Formula	Symmetry	Case	Method	Remark	Result
tungsten mononitride	#221	interstitial Os (Os_{i}) diffusion	PBEsol on r²SCAN geometries	not checked against measurements; a lower, disordered structure isn't counted; a lower resting form isn't counted; a lower path may be missing	E_m (3D) 5.34 eV; dissolution energy of Os at the rate-limiting saddle point (reference: bulk osmium) 7.40 eV; interstitial migration energy E_m along a path that never takes a substitutional site 7.78 eV
bare Ru(0001)	-	surface Ru atom (bonded to 9 Ru, and to 2 C of the adsorbate; 0.1 Å above the adsorbate-free surface's top heavy atom; one of 2 alike) beside intact adsorbed ZrCp(NMe2)3, coverage 0.99 per nm²	PBEsol ΔSCF on r²SCAN+rVV10 geometries	its lab check passed, but had no case like this; partly dissociated, with a bond stretched by over 18%	Ru 3d5/2 BE (vs. E_F, one-point calibration to experiment) 279.73 eV; Ru 3d5/2 CLS relative to the substrate component -0.27 eV
a-Al2O3/a-InGa3Zn2O8 stack	-	added N atom (bonded to 1 H at 1.02 Å, 1 Ga at 1.88 Å, 1 Zn at 1.96 Å and 1 Al at 2.01 Å; 0.5 Å into the amorphous InGa3Zn2O8 from the interface) at N on O's site with added H (charge 0; 1.0 Å into the amorphous InGa3Zn2O8 from the interface) in a stack	HSE06 ΔSCF	atoms' shifts narrowly missed their lab check; one small model of the interface	XPS binding energy of N 1s from the valence-band edge of amorphous InGa3Zn2O8, with single-line calibration to experiment 394.79 eV
amorphous Si2N2O whose surface holds 1.7 NH2, 3.4 OH and 3.4 NH per nm², following adsorption of 5.1 HCl per nm²	-	removal of one surface atom as SiCl4(g), in-plane supercell area: 1.18 nm2	r²SCAN+rVV10	not checked against measurements; a rebuilt layer, which a real surface needn't reach; an upper bound; one patch of a glass that a learned potential made; the starting surface has a lower form	E_rem, lowest value among the sites found, any ligands sourced from the surface 8.19 eV
N transport along the coincidence interface of Mo(110) with Ti(0001)	-	coincidence lattice with 15:14 surface cells, θ = 0.4°, ε(Ti) = 1.4%, -0.6%	RPBE	the same calculation in r2SCAN missed its lab check; an idealized interface; metastable, as the host can rebuild around the defect; may depend on the cell's width; some host atoms leave their sites in the lowest form; the defect probably lies lower away from the interface; a lower structure of the clean boundary exists	segregation energy relative to the most stable site in bulk Mo (negative = favourable) -3.49 eV
elemental silicon	-	Cd_{Si}, total magnetization (μB): 2 for q = 0, 1 for q = -1	DD-r²SCAN	the spin is unsure; the carrier changes its orbital on the way; from an extrapolated curve; such barriers missed their lab check, and real ones can be far lower	classical hole-capture energy barrier from the crossing of the configuration-coordinate curves, initial charge -1 0.52 eV
hafnium zirconate	#7	Mn_{Hf}, polar orthorhombic phase, Hf and Zr in alternate (001) planes, charge -1, spin 2, about C1 symmetry, nucleus: Mn with 6 O at 1.93 to 2.44 Å, part of the defect and with the most spin	PBEsol on HSE06 geometries	not checked against measurements; the sign means little, as η is near 1	⁵⁵Mn quadrupole coupling constant C_Q -27.0 MHz
product complex of the gas-phase reaction Hf(N(CH3)2)3Cp + SiH(NH2)3 → HfH(N(CH3)2)3 + Si(NH2)3(cyclo[CHCHCHCHCH])	-	singlet; second reactant: a molecular model of a hydride on nitride; surface modeled: silicon nitride	r²SCAN-D4//ωB97X-D3(BJ)	not checked against measurements	ΔH(298 K) relative to separated reactants 70.2 kJ mol⁻¹
wurtzite-structure GaN containing 4.17 at.% strontium and 4.17 at.% germanium relative to total cations	-	zero stress, single Ga44Sr2Ge2N48 SQS, monodomain state	PBEsol	not checked against measurements	piezoelectric coefficient e33 0.73 C/m2; piezoelectric coefficient e31 -0.39 C/m2; piezoelectric coefficient e15 -0.31 C/m2; clamped-film piezoelectric coefficient e31,f -0.60 C/m2
one ruthenium atom adsorbed on a 1T-phase HfSe2 monolayer	-	-	transition-state theory on PBEsol	the same calculation in r2SCAN+rVV10 missed its lab check on barriers; assumes that the spin changes freely along the path; the prefactor is assumed, and may be tenfold off	single-path hopping rate in the most favourable direction at 25 °C 320 s⁻¹; single-path hopping rate in the most favourable direction at 100 °C 46000 s⁻¹; single-path hopping rate in the most favourable direction at 250 °C 1.5e+07 s⁻¹; single-path hopping rate in the most favourable direction at 400 °C 3.9e+08 s⁻¹
reaction AlH(CH3)2* → Al(CH3)2* + H* on Al-terminated RuAl(100) precovered with 1.9 dmbd per nm²	-	1.61 nm² cell, dmbd: 2,3-dimethylbutadiene	rev-vdW-DF2	this method puts whole depositions too far uphill; the program warned about an electronic state	reaction energy for separately adsorbed reactants and products 0.35 eV
m-hafnium(IV) oxide	-	nearest-neighbor Ca_{Hf}–S_{O} pair, charge -1, spin 1/2, on the O site with 3 Hf at a mean 2.08 Å, about C1 symmetry, nucleus: Ca with 6 O at 2.19 to 2.40 Å and 1 S at 2.90 Å, part of the defect, 2.9 Å from the atom with the most spin	HSE06	this charge is never the stable one	quadrupole coupling constant e²qQ/h of ⁴³Ca -3.47 MHz; η_Q 0.61; atomic spin population (Voronoi partitioning) 0.018 electrons; PAW-sphere s spin population of the atom 0.001 electrons; net p-electron spin within the atom's projector augmented-wave sphere 0.001 electrons; d-orbital spin population in the atom's PAW sphere 0.006 electrons
Ni at the [001] Σ13 (320) symmetric tilt grain boundary in fcc Cu	-	Cu substitutional site, 3.4 Å off the boundary plane, 1 solute/0.69 nm²	r2SCAN	this method missed its lab check	segregation energy relative to a substitutional site in bulk Cu (negative = favorable segregation) 0.00 eV
bixbyite diindium trioxide	-	nearest-neighbor Hf_{In}–Mg_{In} pair, charge 0, on the In site with 6 O at 2.13 to 2.23 Å and the In site with 6 O at 2.18 Å, atom: O with 1 Hf at 2.12 Å, 2 In at 2.13 to 2.21 Å and 1 Mg at 2.20 Å, 2.1 Å from the defect	r2SCAN	-	ground-state partial charge on oxygen from Bader analysis -1.36 e; shift in the QTAIM atomic charge of O from its value in the defect-free crystal -0.07 e
monoclinic zirconium(IV) oxide	#14	nearest-neighbor Ga_{Zr}–N_{O} pair, charge +4, at a 3-fold site of O, C1 symmetry, local vibrational mode: the 2nd highest of 3, mainly a stretch of O-N	r2SCAN	its lab check passed, but had no case like this; the structure may be metastable in r2SCAN	harmonic frequency ω 1319 cm-1; ν̃_harm (¹⁴N → ¹⁵N at the defect's N) 1292 cm-1; harmonic wavenumber after ¹⁶O → ¹⁸O isotopic substitution of one oxygen atom 1.26 Å from the defect's nitrogen 1292 cm-1
clean β-Ga2O3(010) surface	-	Ta atom (in Cl4Ta; bonded to 4 Cl, and to 2 O of the surface) of reacted TaCl5 (split into Cl4Ta (on Ga and O) and Cl (on Ga)), surface coverage 0.73 nm⁻²	r²SCAN ΔSCF on r²SCAN+rVV10 geometries	its lab check passed, but had no case like this; the surface is metastable, as it has a lower form; its calibration, in a metal, may not carry over; other products may be lower; less sure, as electrons probably drifted into a level that the hole pulls down; less sure for a transition metal in a compound	Ta 4f7/2 binding energy (referenced to the vacuum level of the adsorbate-free surface, calibrated to one measured line) 32.47 eV